Relaxed structures from a DFT study of these cases:
- a C vacancy with added 2 H near the interface of nitrided SiO2 on the polar faces of 4H-SiC
- a C vacancy near the interface of nitrided SiO2 on the polar faces of 4H-SiC

They can include metastable forms and reference structures, such as a clean host or a free molecule. Learned potentials proposed many of the starting structures, and made any amorphous part.

A periodic cell (C82H5N13O62Si122, charge -2), relaxed in r2SCAN:
284
Lattice="11.0972 0 0 -0.4268 11.089 0 -0.4669 -0.38 26.8402" pbc="T T T"
C 7.983 0.71 0.533
C 2.025 2.068 0.706
C 3.286 7.296 0.692
C 0.208 7.957 0.682
C 10.127 2.949 0.788
C 6.337 6.526 0.753
N 5.003 1.386 0.909
C 1.214 5.068 0.852
N 8.374 8.792 0.873
N 5.404 9.572 0.854
N 2.448 10.257 0.927
N 10.542 10.978 0.883
N 7.093 3.619 0.956
N 4.192 4.294 0.96
N 9.249 5.834 0.991
Si 9.728 1.142 1.305
Si 6.678 1.913 1.347
Si 5.026 7.862 1.287
Si 1.994 8.559 1.333
Si 10.045 9.296 1.296
Si 7.103 10.011 1.253
Si 1.575 0.331 1.36
Si 3.758 2.598 1.362
Si 0.763 3.343 1.422
Si 8.774 4.146 1.429
Si 5.84 4.785 1.436
Si 2.943 5.523 1.426
Si 8.048 7.085 1.404
Si 4.138 10.765 1.36
Si -0.16 6.259 1.465
C 1.577 0.386 3.237
C 9.681 1.142 3.197
C 6.71 1.867 3.227
C 3.712 2.6 3.247
C 4.993 7.781 3.192
C 1.992 8.504 3.219
C 10.125 9.246 3.198
C 7.13 10.035 3.171
C 4.143 10.741 3.237
C 0.746 3.345 3.279
C 8.83 4.098 3.288
C 5.854 4.837 3.295
C 2.882 5.571 3.285
C -0.12 6.296 3.307
C 7.979 7.065 3.271
Si 8.838 10.495 3.843
Si 6.281 0.149 3.872
Si 3.287 0.877 3.891
Si 0.297 1.615 3.879
Si 8.406 2.362 3.885
Si 5.425 3.097 3.9
Si 2.453 3.836 3.915
Si 10.547 4.57 3.922
Si 7.555 5.336 3.924
Si 4.581 6.071 3.91
Si 1.591 6.793 3.909
Si 9.69 7.546 3.907
Si 6.698 8.306 3.863
Si 3.709 9.015 3.867
Si 0.722 9.746 3.873
C 8.84 10.487 5.739
C 6.286 0.148 5.754
C 3.292 0.881 5.77
C 0.296 1.619 5.752
C 8.413 2.361 5.768
C 5.431 3.1 5.78
C 2.448 3.841 5.789
C 10.548 4.578 5.791
C 7.556 5.332 5.797
C 4.579 6.071 5.789
C 1.587 6.797 5.784
C 9.687 7.543 5.784
C 6.694 8.29 5.763
C 3.711 9.012 5.761
C 0.726 9.742 5.755
Si 1.58 0.377 6.394
Si 9.693 1.119 6.388
Si 6.71 1.865 6.412
Si 3.725 2.601 6.418
Si 0.735 3.339 6.407
Si 8.835 4.091 6.407
Si 5.848 4.83 6.426
Si 2.872 5.572 6.422
Si -0.125 6.312 6.414
Si 7.978 7.059 6.422
Si 4.989 7.796 6.426
Si 2.008 8.526 6.433
Si 10.122 9.266 6.412
Si 7.132 10.01 6.402
Si 4.147 10.739 6.411
C 1.569 0.381 8.235
C 9.69 1.114 8.257
C 6.714 1.873 8.291
C 3.731 2.602 8.287
C 0.735 3.343 8.276
C 8.828 4.097 8.272
C 5.843 4.827 8.307
C 2.875 5.571 8.292
C -0.133 6.316 8.282
C 7.978 7.052 8.307
C 4.986 7.792 8.309
C 2.001 8.517 8.297
C 10.123 9.265 8.293
C 7.138 10.004 8.287
C 4.169 10.744 8.264
Si -0.108 -0.098 8.93
Si 7.991 0.638 8.93
Si 5.007 1.361 8.938
Si 2.025 2.062 8.896
Si 10.098 2.842 8.864
Si 7.132 3.599 8.934
Si 1.161 5.096 8.893
Si 9.269 5.813 8.933
Si 6.262 6.558 8.947
Si 8.419 8.782 8.941
Si 5.423 9.519 8.945
Si 4.134 4.326 8.953
Si 3.266 7.305 8.975
Si 0.306 8.034 8.959
Si 2.441 10.27 9.019
C 2.021 2.012 10.743
C 10.087 2.839 10.712
C -0.149 -0.105 10.819
C 7.995 0.644 10.827
C 5.038 1.391 10.823
C 7.146 3.611 10.827
C 1.157 5.091 10.752
C 9.266 5.802 10.831
C 6.259 6.549 10.839
C 8.42 8.774 10.834
C 5.471 9.494 10.837
C 4.13 4.322 10.859
C 3.236 7.302 10.867
C 0.255 8.001 10.857
Si 0.746 3.298 11.155
Si 9.72 1.143 11.43
Si 6.714 1.884 11.439
Si 8.87 4.07 11.431
Si 7.981 7.05 11.433
Si 1.617 0.183 11.515
Si 3.683 2.563 11.45
Si 5.851 4.822 11.469
Si 2.832 5.567 11.481
Si -0.117 6.279 11.482
Si 4.957 7.776 11.478
Si 10.125 9.278 11.469
H 3.168 9.575 11.46
Si 7.143 10.005 11.452
Si 4.203 10.742 11.506
H 3.154 0.145 11.609
Si 1.904 8.651 11.559
C 0.737 3.317 12.882
C 9.73 1.175 13.333
C 6.697 1.888 13.321
C 7.997 7.057 13.304
C 3.687 2.594 13.377
C 8.904 4.056 13.354
C 5.899 4.831 13.389
C 2.823 5.501 13.43
C -0.131 6.25 13.446
C 4.964 7.73 13.412
C 10.12 9.309 13.4
C 7.131 10.014 13.352
C 4.188 10.716 13.437
C 1.952 8.459 13.466
C 1.566 0.417 13.611
Si 0.37 1.831 13.923
Si 8.42 2.364 13.921
Si 2.215 3.732 13.887
Si -0.367 4.384 13.895
Si 7.657 5.329 13.916
Si 8.824 10.557 13.946
Si 6.281 0.161 13.976
Si 3.334 0.872 14.036
Si 5.419 3.123 13.977
Si 4.547 5.971 14.039
Si 9.681 7.581 13.955
Si 6.696 8.269 13.963
Si 3.681 8.987 13.954
Si 1.564 6.722 14.099
Si 0.721 9.747 14.115
C 0.727 3.335 15.203
H 6.712 8.256 15.447
O 7.934 5.445 15.544
O 8.423 2.214 15.572
O 3.506 8.907 15.597
O 8.59 10.752 15.595
N 6.349 0.43 15.73
O 3.666 0.984 15.675
O 4.56 5.695 15.696
N 9.512 7.755 15.684
N 5.391 3.115 15.753
N 1.617 6.751 15.899
N 0.734 9.403 15.884
Si 7.969 0.777 16.198
Si 5.091 1.476 16.301
H 0.712 3.33 16.293
Si 2.134 8.399 16.297
Si 8.977 6.305 16.43
Si 5.006 4.501 16.714
O 10.329 5.418 16.749
Si -0.621 8.743 16.727
Si 0.594 6.226 17.196
O 6.104 5.166 17.733
O 7.984 0.891 17.788
O 3.904 3.938 17.822
O 8.214 6.763 17.759
O 0.005 7.647 17.773
O 2.587 8.37 17.84
O 4.951 1.542 17.931
O 9.733 9.65 17.862
Si 6.864 6.347 18.517
O 1.147 5.628 18.635
Si 4.002 2.599 18.736
O 5.951 7.679 18.688
O 0.281 0.631 18.819
O 2.527 1.971 18.954
Si 10.003 10.457 19.221
Si 7.639 0.396 19.27
O 6.046 10.347 19.314
Si 2.47 8.835 19.356
O 2.072 10.403 19.372
Si 1.727 0.725 19.548
Si 5.539 8.847 19.728
O 9.012 -0.224 19.824
O 7.417 5.821 19.942
Si 0.673 6.376 20.025
O 3.952 8.79 20.002
O 7.398 1.737 20.144
O 10.128 6.229 20.134
O 1.441 7.827 20.122
O 4.605 2.833 20.218
O -0.381 9.8 20.567
Si 8.789 5.531 20.749
O 8.913 3.901 20.866
O 6.235 8.457 21.133
O 1.419 0.862 21.154
Si 7.906 2.715 21.339
O 1.172 5.643 21.394
Si 5.112 2.626 21.73
Si 0.208 10.678 21.818
O 6.535 3.388 21.907
O 5.419 1.081 22.139
O 8.558 6.141 22.221
O 7.589 10.431 22.168
O 8.644 1.844 22.496
Si 6.597 9.21 22.496
O 3.972 3.128 22.748
O 10.524 0.057 22.764
O 1.259 9.914 22.791
Si 8.969 0.337 23
Si 1.276 5.787 22.993
O 5.295 9.815 23.232
O 2.328 6.931 23.436
Si 5.274 0.246 23.52
Si 7.717 6.613 23.493
O 7.318 8.166 23.452
O 1.82 4.383 23.554
O 6.388 5.704 23.661
O -0.115 6.134 23.727
O 3.715 0.236 23.864
Si 3.175 3.668 24.035
Si 2.031 10.368 24.15
O 8.627 0.017 24.567
O 4.579 7.323 24.658
O 6.146 0.872 24.753
O 4.192 4.686 24.773
Si 5.286 5.87 24.823
O 8.625 6.543 24.807
Si 2.983 7.53 24.779
O 2.57 9.067 24.916
O 1.496 0.141 25.111
O 2.642 2.534 25.056
Si 10.116 6.057 25.095
O -0.058 2.168 25.196
O 8.267 2.372 25.333
O 9.971 4.472 25.442
Si 7.6 0.869 25.511
Si 1.416 1.659 25.68
Si 9.729 2.916 25.817
O 2.532 6.71 26.108
O -0.291 7.154 26.106
O 6.119 5.886 26.197
H 0.794 4.697 26.602

A periodic cell (C82H5N13O62Si122, charge -2), relaxed in r2SCAN:
284
Lattice="11.0972 0 0 -0.4268 11.089 0 -0.4669 -0.38 26.8402" pbc="T T T"
C 7.986 0.704 0.533
C 2.027 2.062 0.705
C 3.288 7.292 0.691
C 0.209 7.952 0.682
C 10.129 2.943 0.787
C 1.216 5.063 0.85
C 6.34 6.521 0.754
N 5.006 1.38 0.908
N 8.376 8.787 0.875
N 5.407 9.567 0.854
N 2.45 10.252 0.926
N 10.544 10.973 0.884
N 7.095 3.613 0.956
N 4.195 4.288 0.957
N 9.25 5.828 0.991
Si 9.73 1.136 1.306
Si 6.68 1.907 1.348
Si 5.028 7.857 1.287
Si 1.996 8.555 1.333
Si 10.046 9.292 1.297
Si 7.105 10.007 1.255
Si 1.577 0.325 1.36
Si 3.761 2.592 1.36
Si 0.765 3.338 1.421
Si 8.775 4.14 1.429
Si 5.842 4.78 1.435
Si 2.946 5.517 1.423
Si 8.05 7.08 1.405
Si 4.14 10.76 1.36
Si -0.159 6.254 1.463
C 1.579 0.381 3.237
C 9.682 1.135 3.199
C 6.711 1.86 3.229
C 3.715 2.594 3.245
C 4.995 7.776 3.192
C 1.994 8.499 3.219
C 10.127 9.242 3.2
C 7.131 10.03 3.174
C 4.144 10.735 3.236
C 0.747 3.338 3.277
C 8.831 4.091 3.287
C 5.857 4.832 3.293
C 2.885 5.565 3.28
C -0.12 6.29 3.304
C 7.981 7.06 3.272
Si 8.839 10.489 3.848
Si 6.28 0.143 3.876
Si 3.289 0.872 3.889
Si 0.299 1.609 3.879
Si 8.408 2.355 3.887
Si 5.428 3.092 3.898
Si 2.455 3.83 3.91
Si 10.548 4.564 3.919
Si 7.558 5.331 3.924
Si 4.584 6.066 3.908
Si 1.592 6.785 3.904
Si 9.692 7.542 3.908
Si 6.7 8.3 3.865
Si 3.711 9.009 3.867
Si 0.723 9.741 3.874
C 8.839 10.481 5.746
C 6.282 0.141 5.76
C 3.294 0.876 5.767
C 0.297 1.612 5.752
C 8.414 2.353 5.771
C 5.435 3.096 5.778
C 2.449 3.833 5.782
C 10.548 4.571 5.787
C 7.559 5.328 5.796
C 4.581 6.066 5.787
C 1.588 6.784 5.775
C 9.691 7.54 5.786
C 6.696 8.285 5.765
C 3.713 9.006 5.76
C 0.729 9.737 5.758
Si 1.585 0.374 6.395
Si 9.695 1.112 6.394
Si 6.709 1.859 6.415
Si 3.729 2.597 6.41
Si 0.735 3.334 6.402
Si 8.835 4.085 6.406
Si 5.852 4.826 6.425
Si 2.873 5.562 6.414
Si -0.124 6.304 6.409
Si 7.981 7.055 6.422
Si 4.991 7.791 6.426
Si 2.009 8.512 6.423
Si 10.126 9.263 6.419
Si 7.129 10.004 6.41
Si 4.142 10.733 6.416
C 1.581 0.384 8.237
C 9.695 1.106 8.264
C 6.712 1.867 8.295
C 3.739 2.603 8.276
C 0.736 3.34 8.27
C 8.829 4.091 8.271
C 5.85 4.827 8.306
C 2.877 5.555 8.283
C -0.133 6.305 8.277
C 7.983 7.052 8.307
C 4.987 7.787 8.309
C 2.003 8.49 8.28
C 10.131 9.265 8.304
C 7.129 9.999 8.295
C 4.155 10.739 8.275
Si -0.085 -0.093 8.947
Si 7.994 0.633 8.934
Si 5 1.358 8.944
Si 2.036 2.075 8.882
Si 10.1 2.837 8.864
Si 7.133 3.593 8.935
Si 4.143 4.321 8.949
Si 1.163 5.09 8.889
Si 9.27 5.807 8.93
Si 6.269 6.56 8.946
Si 8.421 8.786 8.945
Si 3.273 7.28 8.956
Si 0.31 8.018 8.953
Si 5.404 9.52 8.964
Si 2.425 10.237 9.008
C 2.057 2.1 10.729
C 10.092 2.839 10.711
C -0.048 -0.073 10.835
C 8.006 0.642 10.828
C 5.015 1.394 10.827
C 7.144 3.603 10.827
C 1.16 5.094 10.751
C 9.263 5.796 10.829
C 6.275 6.563 10.838
C 8.423 8.797 10.837
C 4.157 4.322 10.856
C 3.275 7.218 10.852
C 0.264 7.974 10.853
C 5.382 9.532 10.85
Si 0.742 3.319 11.157
Si 9.751 1.135 11.428
Si 6.705 1.869 11.439
Si 8.867 4.062 11.43
Si 7.995 7.063 11.431
Si 7.096 10.015 11.449
Si 1.804 0.37 11.53
Si 3.713 2.589 11.456
Si 5.868 4.832 11.469
Si 2.847 5.519 11.483
Si -0.127 6.262 11.482
Si 4.966 7.785 11.476
Si 10.156 9.303 11.465
H 3.122 9.482 11.501
Si 3.964 10.803 11.523
Si 1.972 8.425 11.553
H 1.463 9.907 11.583
C 0.74 3.315 12.885
C 9.735 1.173 13.331
C 6.694 1.885 13.319
C 8.005 7.062 13.303
C 7.123 10.015 13.348
C 3.695 2.604 13.386
C 8.905 4.053 13.353
C 5.908 4.836 13.389
C 2.829 5.491 13.432
C -0.129 6.242 13.447
C 4.968 7.73 13.409
C 10.132 9.313 13.393
C 4.16 10.723 13.45
C 1.962 8.427 13.463
C 1.588 0.434 13.616
Si 0.37 1.829 13.928
Si 8.419 2.359 13.915
Si 2.219 3.728 13.895
Si -0.369 4.378 13.898
Si 7.665 5.333 13.915
Si 8.823 10.557 13.937
Si 6.265 0.158 13.967
Si 5.429 3.128 13.981
Si 4.554 5.972 14.039
Si 9.689 7.584 13.951
Si 6.699 8.271 13.96
Si 3.685 8.985 13.953
Si 3.339 0.883 14.062
Si 1.565 6.703 14.109
Si 0.733 9.746 14.099
C 0.727 3.333 15.206
H 6.715 8.254 15.445
O 7.942 5.452 15.542
O 8.425 2.208 15.567
O 3.513 8.897 15.595
O 8.588 10.745 15.587
N 6.346 0.431 15.726
O 3.666 1.01 15.7
O 4.566 5.699 15.696
N 9.522 7.762 15.679
N 5.408 3.123 15.757
N 1.623 6.745 15.903
N 0.751 9.401 15.869
Si 7.968 0.771 16.191
Si 5.103 1.486 16.309
H 0.711 3.326 16.297
Si 2.143 8.393 16.297
Si 8.982 6.315 16.429
Si 5.016 4.507 16.715
Si -0.608 8.751 16.718
O 10.33 5.424 16.754
Si 0.596 6.229 17.2
O 6.113 5.174 17.732
O 7.988 0.886 17.782
O 3.913 3.943 17.823
O 8.217 6.779 17.755
O 0.015 7.656 17.768
O 2.595 8.366 17.841
O 9.754 9.666 17.85
O 4.973 1.554 17.94
Si 6.87 6.356 18.515
O 1.15 5.632 18.637
Si 4.014 2.605 18.74
O 5.952 7.684 18.688
O 0.286 0.646 18.825
O 2.541 1.973 18.954
Si 10.012 10.466 19.216
Si 7.643 0.397 19.265
O 6.048 10.351 19.315
Si 2.475 8.838 19.355
O 2.072 10.405 19.362
Si 1.736 0.731 19.548
Si 5.542 8.852 19.729
O 9.016 -0.229 19.816
O 7.426 5.828 19.939
Si 0.678 6.379 20.029
O 3.955 8.796 20.004
O 7.408 1.739 20.139
O 10.134 6.235 20.136
O 1.446 7.83 20.123
O 4.611 2.843 20.223
O -0.373 9.806 20.562
Si 8.795 5.533 20.748
O 8.92 3.903 20.862
O 6.239 8.459 21.132
O 1.433 0.862 21.155
Si 7.915 2.715 21.336
O 1.178 5.644 21.396
Si 5.121 2.63 21.733
Si 0.216 10.68 21.816
O 6.545 3.389 21.907
O 5.428 1.083 22.139
O 8.562 6.139 22.221
O 7.599 10.43 22.166
O 8.652 1.844 22.493
Si 6.605 9.211 22.495
O 10.533 0.06 22.761
O 3.983 3.129 22.754
O 1.264 9.912 22.789
Si 8.976 0.337 22.998
Si 1.281 5.786 22.995
O 5.303 9.816 23.231
O 2.332 6.93 23.436
Si 5.28 0.247 23.518
Si 7.721 6.612 23.492
O 7.324 8.165 23.451
O 1.826 4.381 23.553
O 6.39 5.704 23.661
O -0.111 6.131 23.727
O 3.72 0.236 23.859
Si 3.18 3.667 24.038
Si 2.036 10.367 24.147
O 8.632 0.017 24.565
O 4.584 7.323 24.66
O 6.149 0.871 24.754
O 4.194 4.687 24.777
Si 5.29 5.87 24.825
O 8.628 6.54 24.807
Si 2.988 7.53 24.779
O 2.577 9.068 24.914
O 1.501 0.139 25.107
O 2.646 2.533 25.058
Si 10.118 6.054 25.095
O -0.054 2.165 25.195
O 8.27 2.369 25.333
O 9.973 4.469 25.442
Si 7.604 0.866 25.511
Si 1.42 1.656 25.68
Si 9.732 2.912 25.817
O 2.533 6.71 26.107
O -0.289 7.151 26.106
O 6.124 5.884 26.197
H 0.796 4.692 26.6

A periodic cell (C82H5N13O62Si122, charge +2), relaxed in HSE06:
284
Lattice="11.0972 0 0 -0.4268 11.089 0 -0.4669 -0.38 26.8402" pbc="T T T"
C 8.006 0.708 0.557
C 2.046 2.067 0.73
C 3.304 7.297 0.699
C 0.221 7.951 0.691
C 10.147 2.945 0.818
C 6.356 6.523 0.759
N 5.025 1.386 0.948
C 1.232 5.065 0.887
N 8.393 8.793 0.906
N 5.424 9.574 0.888
N 10.562 10.976 0.92
N 7.115 3.618 0.994
N 4.212 4.293 0.999
N 9.267 5.83 1.035
N 2.469 10.256 0.965
Si 9.747 1.141 1.315
Si 5.045 7.86 1.285
Si 2.008 8.556 1.335
Si 10.065 9.293 1.302
Si 7.124 10.015 1.257
Si 1.595 0.331 1.365
Si 6.702 1.912 1.356
Si 3.776 2.597 1.37
Si 0.782 3.337 1.436
Si 8.795 4.143 1.443
Si 5.861 4.787 1.446
Si 2.964 5.524 1.436
Si 8.065 7.083 1.41
Si 4.158 10.766 1.368
Si -0.142 6.255 1.479
C 9.705 1.14 3.227
C 5.012 7.779 3.207
C 2.01 8.504 3.24
C 10.145 9.243 3.222
C 7.153 10.034 3.191
C 1.597 0.385 3.263
C 6.732 1.868 3.25
C 3.731 2.602 3.273
C 0.765 3.34 3.311
C 8.852 4.096 3.317
C 5.875 4.836 3.318
C 2.9 5.573 3.312
C -0.101 6.294 3.338
C 7.997 7.064 3.292
C 4.164 10.742 3.261
Si 8.86 10.492 3.842
Si 6.307 0.151 3.86
Si 3.306 0.88 3.882
Si 0.319 1.612 3.885
Si 8.43 2.361 3.888
Si 5.446 3.097 3.897
Si 2.472 3.838 3.917
Si 10.567 4.567 3.929
Si 7.575 5.336 3.924
Si 4.602 6.07 3.906
Si 1.609 6.795 3.91
Si 9.707 7.545 3.908
Si 6.717 8.305 3.856
Si 3.73 9.01 3.851
Si 0.74 9.745 3.868
C 6.32 0.152 5.759
C 3.313 0.884 5.786
C 0.323 1.615 5.791
C 8.44 2.36 5.788
C 5.451 3.1 5.795
C 2.465 3.845 5.811
C 10.571 4.575 5.818
C 7.575 5.331 5.812
C 4.596 6.07 5.801
C 1.606 6.801 5.815
C 9.705 7.543 5.804
C 6.713 8.289 5.774
C 3.733 9.013 5.769
C 0.746 9.743 5.779
C 8.863 10.485 5.757
Si 4.193 10.747 6.337
Si 1.603 0.378 6.369
Si 9.71 1.114 6.386
Si 6.736 1.872 6.394
Si 3.744 2.612 6.401
Si 0.757 3.342 6.411
Si 8.853 4.092 6.401
Si 5.869 4.831 6.414
Si 2.895 5.573 6.415
Si -0.112 6.311 6.409
Si 7.993 7.055 6.412
Si 5.013 7.788 6.403
Si 2.029 8.525 6.392
Si 10.135 9.263 6.404
Si 7.157 10.005 6.384
C 4.224 10.756 8.229
C 1.614 0.364 8.296
C 9.717 1.106 8.276
C 6.738 1.877 8.293
C 3.743 2.614 8.297
C 0.755 3.335 8.312
C 8.845 4.097 8.281
C 5.856 4.829 8.313
C 2.887 5.579 8.309
C -0.115 6.319 8.298
C 7.991 7.049 8.316
C 5.003 7.784 8.31
C 2.029 8.535 8.346
C 10.137 9.265 8.315
C 7.158 10.002 8.289
Si 2.538 10.271 8.731
Si -0.104 -0.108 8.934
Si 8.007 0.636 8.917
Si 5.035 1.397 8.891
Si 2.053 2.077 8.895
Si 10.102 2.842 8.862
Si 7.147 3.608 8.924
Si 4.153 4.341 8.945
Si 1.173 5.098 8.893
Si 9.277 5.811 8.93
Si 6.28 6.55 8.939
Si 0.298 8.03 8.949
Si 8.425 8.772 8.93
Si 5.462 9.497 8.898
Si 3.301 7.294 8.955
H 3.024 10.427 10.324
C 10.075 2.83 10.717
C 7.976 0.637 10.821
C 5.006 1.401 10.798
C 2.054 1.986 10.775
C 7.132 3.611 10.823
C 1.158 5.091 10.763
C 9.253 5.797 10.838
C 6.25 6.551 10.841
C 8.399 8.771 10.83
C 5.428 9.479 10.81
C -0.149 -0.109 10.851
C 4.129 4.339 10.861
C 3.244 7.335 10.877
C 0.232 8 10.866
Si 0.715 3.314 11.156
Si 9.671 1.155 11.447
Si 6.714 1.899 11.431
Si 8.853 4.063 11.443
Si 7.969 7.043 11.443
Si 7.133 10.003 11.447
Si 4.317 10.791 11.424
Si 3.697 2.604 11.475
Si 5.854 4.826 11.485
Si 2.821 5.536 11.516
Si -0.156 6.237 11.51
Si 4.976 7.76 11.507
Si 10.074 9.267 11.5
H 1.741 10.056 11.506
Si 1.85 8.332 11.624
Si 1.4 0.457 11.664
C 0.711 3.308 12.882
C 9.695 1.167 13.343
C 6.653 1.885 13.293
C 7.974 7.056 13.304
C 7.076 10.007 13.325
C 4.06 10.697 13.269
C 3.665 2.609 13.369
C 8.879 4.041 13.359
C 5.886 4.829 13.394
C 2.8 5.495 13.443
C 4.943 7.721 13.418
C 1.917 8.449 13.436
C 10.079 9.305 13.4
C -0.154 6.238 13.457
C 1.533 0.417 13.564
Si 6.229 0.166 13.924
Si 0.303 1.854 13.948
Si 8.371 2.353 13.935
Si 2.185 3.727 13.897
Si -0.405 4.376 13.909
Si 7.644 5.327 13.935
Si 3.649 8.961 13.931
Si 3.299 0.897 13.999
Si 5.4 3.128 14.001
Si 9.646 7.571 13.982
Si 6.677 8.262 13.977
Si 8.765 10.55 13.957
Si 4.535 5.95 14.072
Si 1.533 6.691 14.147
Si 0.665 9.723 14.13
C 0.705 3.311 15.201
O 7.951 5.445 15.537
H 6.689 8.275 15.454
O 3.443 8.966 15.544
O 3.621 0.947 15.602
O 8.344 2.172 15.563
O 8.505 10.727 15.578
N 6.252 0.399 15.654
N 5.348 3.097 15.749
O 4.534 5.664 15.699
N 9.483 7.768 15.683
N 0.705 9.412 15.846
N 1.618 6.782 15.895
Si 7.873 0.737 16.197
Si 5.024 1.461 16.292
H 0.688 3.29 16.288
Si 2.11 8.433 16.322
Si 8.973 6.308 16.453
O 10.349 5.438 16.699
Si 10.444 8.762 16.734
Si 5 4.49 16.756
Si 0.59 6.242 17.219
O 6.116 5.175 17.71
O 0.008 7.671 17.739
O 7.837 0.847 17.764
O 3.91 3.917 17.84
O 8.202 6.764 17.758
O 2.581 8.426 17.832
O 9.745 9.689 17.841
O 4.87 1.503 17.895
O 1.145 5.642 18.628
Si 6.863 6.341 18.551
O 5.946 7.663 18.715
O 0.27 0.644 18.817
Si 3.975 2.573 18.766
O 2.492 1.977 18.945
Si 9.997 10.477 19.234
Si 7.587 0.373 19.287
O 6.004 10.324 19.333
Si 2.452 8.85 19.379
O 2.057 10.414 19.377
Si 1.705 0.734 19.57
O 8.981 -0.238 19.769
Si 5.518 8.825 19.767
O 7.438 5.795 19.942
O 3.929 8.759 20.003
O 7.389 1.726 20.131
O 10.137 6.193 20.128
Si 0.672 6.363 20.054
O 1.408 7.829 20.088
O 4.604 2.768 20.223
O -0.394 9.829 20.574
Si 8.802 5.496 20.766
O 8.917 3.87 20.855
O 1.407 0.875 21.164
O 6.204 8.448 21.167
Si 7.899 2.698 21.337
O 1.193 5.655 21.411
Si 5.117 2.608 21.749
Si 0.202 10.694 21.84
O 6.531 3.386 21.882
O 5.439 1.076 22.181
O 8.575 6.105 22.232
O 7.623 10.401 22.156
O 8.618 1.825 22.496
Si 6.619 9.2 22.519
O 10.525 0.076 22.782
O 3.979 3.125 22.752
O 1.258 9.933 22.804
Si 8.965 0.327 23
Si 1.301 5.776 23.015
O 5.346 9.821 23.285
O 7.354 8.147 23.45
Si 7.74 6.596 23.502
O 2.356 6.91 23.46
Si 5.292 0.241 23.559
O 1.836 4.367 23.559
O 6.407 5.699 23.688
O -0.084 6.125 23.757
O 3.733 0.211 23.892
Si 3.193 3.664 24.042
Si 2.038 10.36 24.165
O 8.615 0.014 24.567
O 4.594 7.318 24.709
O 6.143 0.88 24.804
O 4.205 4.682 24.786
Si 5.3 5.862 24.838
O 8.647 6.529 24.819
Si 2.998 7.524 24.797
O 2.556 9.051 24.933
O 1.521 0.136 25.145
O 2.665 2.54 25.082
Si 10.135 6.053 25.109
O -0.034 2.17 25.232
O 8.292 2.368 25.37
Si 7.612 0.873 25.513
O 9.997 4.477 25.498
Si 1.442 1.66 25.685
Si 9.753 2.917 25.834
O 2.546 6.717 26.143
O -0.286 7.142 26.146
O 6.121 5.865 26.226
H 0.802 4.691 26.638
